| Formula | Method | Remark | Result |
|---|---|---|---|
| sulfur-doped CuI with a dopant concentration of 10^17 cm⁻³, grown at 350 °C with anion share 0.4 and a hydrogen partial pressure of 10^0 bar | VASP (PBEsol with hybrid band edges) | hydrogen from H2 or its compound with the anion, whichever gives it the lower chemical potential | log10 of the p-type carrier density in 1/cm³ 18.59; log₁₀ of the charge carried by compensating defects in e per cm³ 18.44; solid solubility as log10(atoms/cm³) 17.24; solute supersaturation Δμ -0.0150 eV |
| GaAs (dopant: Zn, doping density: 10^19.7/cm³, growth: 1000 °C at anion share 0.65) | HSE (33% exact exchange) defect energies in mass action | - | log10 of the p-type carrier density in 1/cm³ 19.70; solid solubility as log10(atoms/cm³) 20.32; solute supersaturation Δμ -0.344 eV |
| crystal of WS2 with niobium doping of 10^20.65 per cm³, thermally annealed at 775 °C following 1100 °C growth at anion share 0.8 under hydrogen at 10^−3 bar | Our DFT code (r2SCAN) | hydrogen from H2 or its compound with the anion, whichever gives it the lower chemical potential | log10 of the p-type carrier density in 1/cm³ 20.65; solid solubility as log10(atoms/cm³) 20.87; solute supersaturation Δμ -0.171 eV |
| crystal of GaSb with zinc doping of 10^20.6 per cm³, thermally annealed at 400 °C following 700 °C growth at anion share 0.75 under hydrogen at 10^−1 bar | VASP (PBEsol) | - | log10 of the p-type carrier density in 1/cm³ 20.60 |